Computed values

The band of the free N-H stretch of hydrogen-bonded NH2 bonded to Mo (one mode per cell) at the reacting site after the step O-MoOCl3* + NH3 → O-MoOCl2(NH2)* + HCl (earlier: MoOCl4 binds at O-H and loses Cl as HCl) on α-cristobalite SiO2(101) with 4.9 single silanols per nm² (1.6 nm² cell) was studied in rev-vdW-DF2 (remark: such values missed their lab check in r2SCAN+rVV10; the product may have lower forms), where its harmonic frequency equals 3436 cm^-1.